DFT results

- niobium indium carbide MAX phase (#194): HSE06 density of states within about 0.2 eV of the Fermi level 0.351 states/eV per atom
- Sr2Cd4AlInSi2 (C2), on the lattice of Sr2Zn4AlInSi2: PET-MAD-S 1.6 (machine-learned potential) (remark: without LO-TO splitting) top optical phonon 422 cm⁻¹